LaScNiS$_3$ in P2$_1$/m, No. 11, neutral vacancy on the Ni sublattice ($\mathrm{V_{Ni}}$), simulation box of 24 atoms by r2SCAN meta-GGA → mean outward shift of the defect site's first shell of neighbours 0.007 Å, largest shift of a host atom 0.100 Å